When Mg on Al's site next to N on O's site in alpha-Al2O3 (space group R-3c) (charge +2, C1 symmetry) is calculated with HSE06 at r²SCAN's lattice, the ⟨d(N–O)⟩ over 2 O neighbors of the defect N is 1.464 Å and the shortest Mg–O bond length at the defect is 1.869 Å. When a N-for-O substitution paired with a Mg-for-Al substitution in rhombohedral LaAlO3 (charge state +4, C1 symmetry) is calculated with RPBE at r²SCAN's lattice, the ⟨d(N–O)⟩ over 2 O neighbors of the defect N is 1.319 Å and the ⟨d(Mg–O)⟩ over 4 O neighbors of the defect Mg is 1.930 Å. We ran r²SCAN on N on O's site next to Ti on Hf's site in HfO2 (space group Pca21) (charge +3, at a 3-fold site of O, C1 symmetry) (remark: the structure may be metastable in r2SCAN) and found that its ⟨d(N–O)⟩ over 2 O neighbors of the defect N is 1.447 Å and its total spin magnetic moment is 0 μ_B. When the Y vacancy paired with a N-for-O substitution in cubic Y2O3 (space group Ia-3) (charge state +1, C1 symmetry) is calculated with RPBE at r²SCAN's lattice (remark: the defect has a further local mode, which wasn't calculated), the ⟨d(N–O)⟩ over 2 O neighbors of the defect N is 1.383 Å. We ran RPBE at r²SCAN's lattice on a N-for-O substitution paired with an In-for-Sn substitution in tetragonal rutile SnO2 (charge state +4, C1 symmetry) and found that its ⟨d(N–O)⟩ over 2 O neighbors of the defect N is 1.277 Å.